Q: What does DFT-PBEsol give for the band of the bend of OH bonded to two Al (mixed with the bend of OH bonded to two Al and Hf; the lower in wavenumber of 2 such; 3 modes per cell) at the reacting site after the step O-H* + HfI4 → O-HfI3* + HI on hydroxylated α-Al2O3(0001), with 15.3 bridging OH per nm² (1.4 nm² cell) (remark: such values missed their lab check in r2SCAN+rVV10; the product may have lower forms)?
A: The intensity-weighted band centre (harmonic) is 810 1/cm.

Task: estimate the PBEsol at r2SCAN's lattice result for a complex of interstitial H and C replacing O (H_i–C_O) in monoclinic HfO2 (charge +1, at a 3-fold site of O, C1 symmetry, local vibrational mode: the 3rd highest of 3, an asymmetric O-C-Hf stretch) (remark: its lab check passed, but had no case like this; may lie within the host's longitudinal optical band).
Answer: harmonic wavenumber 862 1/cm

Task: estimate the rev-vdW-DF2 result for the band of the torsion of OH bonded to Si (one mode per cell) at the reacting site before the step O-MoCl4* + H2O → O-MoCl3(OH)* + HCl (earlier: MoCl5 binds at O-H and loses Cl as HCl) on α-cristobalite SiO2(101) with 4.9 single silanols per nm² (1.6 nm² cell) (remark: such values missed their lab check in r2SCAN+rVV10).
Answer: harmonic wavenumber 504 1/cm

Task: estimate the DFT-PBEsol result for the band of the wag of AsH2 bonded to Si (one mode per cell) at the reacting site after the step AsH3(g) → AsH2* + H* (at the two atoms of one dimer (bare Si and bare Si)) on clean, 2×1-reconstructed (001) face of silicon (2.4 nm² cell) (remark: the product may have lower forms).
Answer: harmonic wavenumber 565 1/cm

Task: estimate the RPBE at r2SCAN's lattice result for a complex of interstitial H and interstitial H (H_i–H_i) in 4H-SiC (4H polytype, charge 0, C3v symmetry, local vibrational mode: the 2nd highest of 3, mainly a rattling of the whole H2 molecule, 2-fold degenerate).
Answer: harmonic wavenumber 1297 1/cm

Task: estimate the DFT-PBEsol result for the band of the rock of NH2 bonded to Al (mixed with the wag of NH2 bonded to Al; bend of NH bonded to Al and Hf; the lower in wavenumber of 2 such; one mode per cell) at the reacting site after the step N-H* + Hf(NMe2)4 → N-Hf(NMe2)3* + HNMe2 on AlN(10-10) fully covered with Al–NH2 and N–H groups (one adsorbate per top-layer Al or N) (0.9 nm² cell) (remark: the product may have lower forms; less sure, as it couples to atoms that were held).
Answer: harmonic wavenumber 641 1/cm

Task: estimate the r2SCAN+rVV10 result for the band of the skeletal bend at N bonded to two C and Hf (mixed with the skeletal bend at Hf bonded to five N; 3 modes per cell) at the reacting site after the step N-H* + Hf(NEtMe)4 → N-Hf(NEtMe)3* + HNEtMe on β-Si3N4(0001) with 6.0 NH2 and 6.0 NH per nm² (1.5 nm² cell) (remark: such values missed their lab check in r2SCAN+rVV10; the product may have lower forms).
Answer: intensity-weighted band centre (harmonic) 432 1/cm and harmonic wavenumber ν̃ of the deuterated analogue (D instead of H) 380 1/cm

Task: estimate the PBEsol at r2SCAN's lattice result for a complex of Zn replacing Ga and O replacing P (Zn_Ga–O_P) in GaP (charge 0, C3v symmetry, local vibrational mode: the 2nd highest of 2, in a phonon gap) (remark: its lab check passed, but had no case like this).
Answer: harmonic frequency calculated in the 64-atom host supercell with one k-point 267 1/cm

Task: estimate the DFT-r2SCAN result for a complex of interstitial H and Al replacing Ga (H_i–Al_Ga) in GaN (charge -1, Cs symmetry, local vibrational mode: the highest of 6).
Answer: harmonic wavenumber 1555 1/cm and harmonic frequency with the defect's H replaced by D 1120 1/cm

Task: estimate the ωB97X-D3(BJ) result for gaseous CoF(OH)⁻ (triplet, anion of: fluoro(hydroxo)cobalt).
Answer: harmonic wavenumber of normal mode 1 of 6 in order of increasing frequency 151 1/cm, harmonic wavenumber of normal mode 2 of 6 in order of increasing frequency 163 1/cm, harmonic wavenumber of normal mode 3 of 6 in order of increasing frequency 488 1/cm, harmonic wavenumber of normal mode 4 of 6 in order of increasing frequency 606 1/cm, harmonic wavenumber of normal mode 5 of 6 in order of increasing frequency 636 1/cm and harmonic wavenumber of normal mode 6 of 6 in order of increasing frequency 3859 1/cm

Q: What does ωB97X-D3(BJ) give for gaseous W(NH2)⁺ (quintet, cation of: amidotungsten)?
A: The harmonic wavenumber of normal mode 1 of 6 in order of increasing frequency is 681 1/cm, the harmonic wavenumber of normal mode 2 of 6 in order of increasing frequency is 744 1/cm, the harmonic wavenumber of normal mode 3 of 6 in order of increasing frequency is 795 1/cm, the harmonic wavenumber of normal mode 4 of 6 in order of increasing frequency is 1573 1/cm, the harmonic wavenumber of normal mode 5 of 6 in order of increasing frequency is 3482 1/cm and the harmonic wavenumber of normal mode 6 of 6 in order of increasing frequency is 3574 1/cm.

Task: estimate the r2SCAN+rVV10 result for a gain peak (mostly the Ge-H stretch of GeH bonded to three Ge) in the infrared difference spectrum (after less before, reacting groups only, field normal to the surface, 20 cm-1 line width) of the step AsH3(g) → AsH2* + H* (at two bonded surface atoms (bare Ge and bare Ge)) on otherwise H-covered Ge(110) (1.4 nm² cell) (remark: the product may have lower forms).
Answer: harmonic wavenumber 2044 1/cm

Task: estimate the PBEsol at r2SCAN's lattice result for Y on Zr's site next to interstitial H in monoclinic ZrO2 [P21/c] (charge 0, C1 symmetry, local vibrational mode: the highest of 2, mainly a stretch of O-H).
Answer: harmonic wavenumber 3315 1/cm

Task: estimate the HSE06 at r2SCAN's lattice result for a complex of interstitial H and N replacing Te (H_i–N_Te) in ZnTe (charge 0, C3v symmetry, local vibrational mode: the highest of 5, mainly a stretch of N-H).
Answer: harmonic frequency calculated in the 64-atom host supercell with one k-point 3433 1/cm